Computed values

- the gas-phase dissociation ZrCl3(dmae) → ZrCl2(dmae) + Cl, dmae: 2-dimethylaminoethoxo: ωB97M-V//ωB97X-D3(BJ) (remark: not checked against measurements) bond dissociation energy at 0 K 4.94 eV
- monoclinic (P21/c) ZrO2 with Ho on 12.5% of the cation sites and compensating vacancies on 3.12% of the O sites, stress-free, one quasi-random Zr28Ho4O62 cell: r²SCAN+rVV10 mean Bader charge of Ho 2.20 e, mean Bader charge of Zr 2.67 e, mean Bader charge of O -1.35 e
- TiSi2(C54)(001), rearranged from the bare surface, at 7.7 adsorbed I per nm², reaction 1/2 I2(g) → I(surface), 1.57 nm² supercell: rev-vdW-DF2//r²SCAN+rVV10 (remark: not checked against measurements; a rebuilt layer, which a real surface needn't reach) mean reaction energy (from zero up to this coverage) -1.55 eV, mean reaction energy (from 5.1 per nm² up to this coverage) -0.60 eV
- amorphous gallium zinc oxide with an atomic Ga:Zn ratio of 5:1, O atom (bonded to 3 Ga; 2.86 Å from the defect) at interstitial H (charge -1; as H on metal; nearest metals Zn at 1.6 Å, Ga at 1.7 Å, Ga at 3.0 Å, Ga at 3.1 Å and Ga at 3.6 Å): r²SCAN (remark: such values missed their lab check; a learned potential made the glass; usually not the lowest form at this charge) quadrupole coupling C_Q of ¹⁷O 5.56 MHz, field-gradient asymmetry η 0.36
- CH3 adsorbate on Al-terminated RuAl(100) bearing 13.0 F atoms nm⁻², supercell area of 1.07 nm²: RPBE//rev-vdW-DF2 (remark: the same calculation in rev-vdW-DF2 missed its lab check on clean surfaces; the surface itself rearranges; the layer rearranges into a higher form than its reference, and a lower one may exist) adsorption energy (negative if bound) -0.56 eV, change in adsorption energy from the clean surface (positive if weaker) 1.48 eV
- Ge dangling bond back-bonded to three Ge atoms near the SiO2/Ge(001) interface, Ge side of interface 2, d = 1.0 Å: HISS (remark: one site in one model; the same calculation in HSE06 failed its lab check on Si and SiC) effective correlation energy U (charge 0) 0.57 eV
- HfZrO4 (space group Pc, No. 7), hydrogen–tungsten complex (H_i–W_Hf), polar orthorhombic phase, Hf and Zr in alternate (001) planes, charge 0, spin 1/2, about C1 symmetry, nucleus: W with 1 H at 1.65 Å and 7 O at 2.05 to 2.22 Å, part of the defect and with the most spin: PBEsol on HSE06 geometries (remark: transition-metal guests' couplings missed their lab check; much of the isotropic part may be the PAW potential's error; the PAW potential made test molecules' isotropic parts too large; the orbital term is left out, and may be large; the isotropic part lacks core polarization) isotropic ¹⁸³W hyperfine coupling a -136 MHz
- clean TiN(100) surface, one impact of a neutral 25 eV Ar atom, 0° (normal) incidence, 1.08 Å from N at the surface top and 1.12 Å from Ti 0.2 Å below the top, 0 K, depth below the topmost host atom, negative for positions above it: r²SCAN molecular dynamics (remark: one trajectory, not a mean) kinetic energy of the slab (at 199.2 fs) 7.60 eV, kinetic energy of the slab (at 282.6 fs) 7.54 eV
- cubic Ga7AlAs8 (space group F-43m, No. 216), selenium atom occupying an arsenic lattice site, site 16e of an ordered alloy, neighbours 1×Al and 3×Ga, ⟨d⟩ = 2.45 Å: HSE06 + a hydrogenic model with r²SCAN's band mass (remark: spin-orbit coupling matters here, and is left out; this method missed its lab check) transition level above valence band (+1/0) 1.48 eV, transition level below conduction band (+1/0) 0.00 eV
- amorphous 1:1:2 indium-gallium-zinc oxide, O atom (bonded to 1 Ga and 2 Zn; 2.88 Å from the defect) at an O vacancy holding two H (charge +2; as one H on metal and a hydroxyl; the missing O was bonded to 2 In and 2 Zn; nearest metals Zn at 1.9 Å, In at 2.2 Å, In at 2.5 Å, Zn at 2.6 Å and Ga at 3.3 Å): r²SCAN (remark: such values missed their lab check; a learned potential made the glass) quadrupole coupling C_Q of ¹⁷O 4.30 MHz, field-gradient asymmetry η 0.34
- amorphous Al2O3 with 7.2 OH per nm², O atom (in a molecule with no bond to the surface; bonded to C; one of 3 alike) of intact adsorbed tricarbonyl(1,3-cyclohexadiene)ruthenium, coverage 0.90 per nm²: PBEsol ΔSCF on r²SCAN+rVV10 geometries (remark: its lab check passed, but had no case like this; one small patch, and a learned potential made the glass; the surface is metastable, as it has a lower form) core-level O 1s binding energy (from the vacuum level of the adsorbate-free surface, calibrated to one measured line) 538.88 eV, core-level O 1s binding-energy shift (relative to the substrate's own line) 2.83 eV
- first intermediate in the aqueous cleavage of the Si-H bond of SiH(GeH3)2-H (a cluster model of SiGe) by OH⁻ with N(CH3)4⁺, 3 further explicit waters, etchant at 1 mol/L, its parts already together, associative path; at this point: adduct: B3LYP-D4/C-PCM Si-H distance (bond to the leaving group) 1.480 Å, Si-O distance (new bond) 1.794 Å, angle between the new bond and the bond to the leaving group 92 degrees
- amorphous indium zinc oxide with an atomic In:Zn ratio of 2:1, In atom (bonded to 5 O; 3.00 Å from the defect) at an O vacancy (charge +2; the missing O was bonded to 3 In and 1 Zn; nearest metals Zn at 2.1 Å, In at 2.4 Å, In at 2.5 Å, In at 3.0 Å and Zn at 3.7 Å): r²SCAN (remark: such values missed their lab check, which had only other elements; a learned potential made the glass; includes a lasting rearrangement of the glass) quadrupole coupling C_Q of ¹¹⁵In -309 MHz, field-gradient asymmetry η 0.83
- C2H6* → 2 CH3* on Al-terminated NiAl(100): optB88-vdW//rev-vdW-DF2 (remark: not checked against measurements) reaction energy (each species adsorbed separately) -1.10 eV
- cluster of 5 silver atoms on the otherwise adsorbate-free (110) face of rutile TiO2, lowest-energy non-flat-lying structure: r²SCAN+rVV10 (remark: the heaped form may be barely stable, or a saddle; depends on the slab's thickness) shortest Ag-Ag distance within the cluster 2.61 Å, shortest distance to a surface O atom 2.33 Å, net Bader charge on the cluster 0.97 e, net Hirshfeld spin moment on the cluster 0.0 μB, adhesion energy against the free cluster frozen in this shape (positive if bound) 3.78 eV
- GaAs, hydrogen–nitrogen complex (H_i–N_As), charge 0, spin 1/2, about C3v symmetry, nucleus: As with 4 Ga at 2.43 to 2.45 Å, 2.43 Å from the atom with the most spin, mean of 3 alike: HSE06 (remark: the isotropic part lacks core polarization; in a test radical the isotropic part was over 25% off the all-electron value) principal ⁷⁵As hyperfine value (smallest in size) 52.1 MHz, principal ⁷⁵As hyperfine value (middle in size) 56.4 MHz, principal ⁷⁵As hyperfine value (largest in size) 97.1 MHz
- Ta atom inserted into amorphous Al2O3, q = 0, average of the lowest-energy sites of the cells: r²SCAN (remark: not checked against measurements; a learned potential made the glass) solution energy (against bulk Ta) 4.41 eV, solution energy (against a free Ta atom) -3.51 eV
- hydroxylated monoclinic ZrO2 (-111) facet with 4.5 μ-OH groups per nm², surface Zr atom (bonded to 6 O; 1.8 Å below the adsorbate-free surface's top heavy atom) beside intact adsorbed GaEt3, surface coverage 0.75 nm⁻²: r²SCAN ΔSCF on r²SCAN+rVV10 geometries (remark: its lab check passed, but had no case like this; a bond of the surface opens; less sure for a transition metal in a compound) core-level Zr 3d5/2 binding-energy shift (relative to the substrate's own line) 0.02 eV, initial-state part of the Zr 3d5/2 shift (relative to the substrate's own line) 0.05 eV, final-state (screening) part of the Zr 3d5/2 shift (relative to the substrate's own line) -0.03 eV
- tetragonal ZrSiO4 (space group I41/amd, No. 141), phosphorus–lanthanum complex (P_Si–La_Zr), lowest-energy configuration for each charge state: r²SCAN (remark: not checked against measurements) lowest principal value of the elastic dipole (positive if it expands the crystal) (charge 0) 18.4 eV, middle principal value of the elastic dipole (positive if it expands the crystal) (charge 0) 22.4 eV, highest principal value of the elastic dipole (positive if it expands the crystal) (charge 0) 22.8 eV
- amorphous indium gallium oxide with an atomic In:Ga ratio of 2:1, In atom (bonded to 5 O; to 4 O without the defect; 3.71 Å from the defect) at an O vacancy with one H 2.6 Å away (charge -1; as H on metal; the missing O was bonded to 2 In and 1 Ga; the metals nearest to the vacant site are In at 1.4 Å, In at 1.9 Å, Ga at 2.2 Å, In at 3.4 Å and In at 3.4 Å): r²SCAN (remark: such values missed their lab check, which had only other elements; a learned potential made the glass; metals trap two of the electrons, and in HSE06 such forms are almost never as stable as charge +1) quadrupole coupling C_Q of ¹¹⁵In 226 MHz, field-gradient asymmetry η 0.56
- m-HfO2, strontium–niobium complex (Sr_Hf–Nb_Hf), charge -2, spin 1/2, about C1 symmetry, nucleus: O with 3 Hf at 2.06 to 2.31 Å and 1 Nb at 2.32 Å, 2.32 Å from the atom with the most spin: HSE06 principal ¹⁷O hyperfine value (smallest in size) 1.41 MHz, principal ¹⁷O hyperfine value (middle in size) 3.17 MHz, principal ¹⁷O hyperfine value (largest in size) -6.20 MHz, core-polarization part of the isotropic ¹⁷O hyperfine coupling 0.90 MHz
- 4H-SiC, titanium–silicon complex (Ti_Si–Si_C), 4H polytype, charge -1, spin 1/2, on the quasi-cubic site of C and the quasi-cubic site of Si, about Cs symmetry, nucleus: Si with 4 C at 1.83 to 1.90 Å, 3.23 Å from the atom with the most spin, mean of 2 alike: r²SCAN on HSE06 geometries (remark: a mean over unlike nuclei or directions) net spin on the atom (in its Voronoi cell) 0.008 electrons
- amorphous 3:2:1 indium-gallium-zinc oxide, O atom (bonded to 1 In and 2 Ga; 1.97 Å from the defect) at interstitial H (charge -1; as a hydroxyl; nearest metals Ga at 2.6 Å, Ga at 2.6 Å, In at 2.6 Å, Ga at 2.6 Å and In at 2.7 Å): r²SCAN (remark: such values missed their lab check; a learned potential made the glass; it may ionize in a larger cell; metals trap two of the electrons, and in HSE06 such forms are almost never as stable as charge +1; the sign means little, as η is near 1) quadrupole coupling C_Q of ¹⁷O -4.98 MHz, field-gradient asymmetry η 0.92
- SiO2 in the α-cristobalite phase with 4.9 F atoms per nm² on its (101) facet, recoil ejection of F from the surface, initial kinetic energy 8.901 eV on the highest F atom (1 F-Si bond to the surface), velocity 50° from the outward normal at a random open azimuth, 1.63 nm² cell, 0 K, one trajectory: r²SCAN molecular dynamics gain in potential energy (at 10.42 fs) 3.48 eV, gain in potential energy (at 26.93 fs) 6.31 eV, gain in potential energy (at 54.54 fs) 7.27 eV, gain in potential energy (at 78.94 fs) 7.28 eV, gain in potential energy (at 106.19 fs) 7.20 eV
- cubic BN, carbon–carbon complex (C_N–C_N), charge +1, spin 1/2, about C2v symmetry, nucleus: N with 4 B at 1.54 to 1.57 Å, 2.43 Å from the atom with the most spin, mean of 2 alike: r²SCAN on HSE06 geometries quadrupole coupling eQVzz/h of ¹⁴N 0.17 MHz, net spin on the atom (in its Voronoi cell) 0.067 electrons
- alpha-GeSe, niobium atom occupying a germanium lattice site: HSE06 (remark: less sure for a partly filled d or f shell; a charge may not be stable) transition level above valence band (+2/+1) 0.11 eV, transition level below conduction band (+2/+1) 1.26 eV
- the gas-phase silylation W(CH3)6 + SiH4 → W(SiH3)(CH3)5 + CH4: ωB97M-V//ωB97X-D3(BJ) (remark: not checked against measurements) reaction enthalpy at 298 K -59.2 kJ/mol, Gibbs energy of reaction at 100 °C and 1 bar -61.1 kJ/mol, Gibbs energy of reaction at 200 °C and 1 bar -61.6 kJ/mol, Gibbs energy of reaction at 300 °C and 1 bar -62.0 kJ/mol, Gibbs energy of reaction at 400 °C and 1 bar -62.4 kJ/mol
- cubic MgZn7Se8 (space group F-43m, No. 216), iron interstitial, alloy with an ordered atomic arrangement: r²SCAN with HSE06 band edges (remark: a lower state may be missing; less sure for a partly filled d or f shell; a charge may not be stable; an unsure finite-size correction; the host's gap may be too narrow) transition level above valence band (+3/+2) 0.03 eV, transition level below conduction band (+3/+2) 2.47 eV
- amorphous indium gallium oxide with an atomic In:Ga ratio of 1:5, 60 Ga atoms, sample 4, generated by quenching, no defect introduced: r²SCAN (remark: such values missed their lab check; a learned potential made the glass) mean size of the quadrupole coupling C_Q of ⁷¹Ga (over all) 18.6 MHz, mean size of the quadrupole coupling C_Q of ⁷¹Ga (over the 36 bonded to 4 O) 19.0 MHz, mean size of the quadrupole coupling C_Q of ⁷¹Ga (over the 23 bonded to 5 O) 18.4 MHz
- t-phase HfO2 (space group P42/nmc) with 3.12 cation% Ba and 3.12 cation% W, zero stress, one Hf30BaWO64 special quasirandom structure (SQS): HSE06 on r²SCAN+rVV10 geometries (remark: not checked against measurements; the tetragonal cell is distorted, and is tetragonal only on average) highest filled level relative to the polar Pca21 phase's (aligned at the anions) -0.30 eV, lowest empty level relative to the polar Pca21 phase's (aligned at the anions) 0.45 eV
- amorphous 2:1:3 indium-gallium-zinc oxide, In atom (bonded to 5 O; to 6 O without the defect; 2.35 Å from the defect) at an O vacancy holding one H (charge -1; as H on metal; the missing O was bonded to 2 In and 1 Ga; nearest metals Ga at 2.0 Å, In at 2.4 Å, In at 2.4 Å, Zn at 3.1 Å and Ga at 3.1 Å): r²SCAN (remark: such values missed their lab check, which had only other elements; a learned potential made the glass; it may ionize in a larger cell; metals trap two of the electrons, and in HSE06 such forms are almost never as stable as charge +1; includes a lasting rearrangement of the glass) quadrupole coupling C_Q of ¹¹⁵In -225 MHz, field-gradient asymmetry η 0.17
- AlN, hydrogen–magnesium complex (H_i–Mg_Al), spin state with total moment 1 μB for defect charge -1 and 0 μB for defect charge -2: DD-r²SCAN + one-dimensional multiphonon theory with HSE06 coupling (remark: one charge is never the lowest (negative U); the pair isn't bound at some charges; such values missed their lab check badly, and real capture can be far faster) direct multiphonon capture cross-section at 300 K (electron capture at charge -1) 7.5e-20 cm²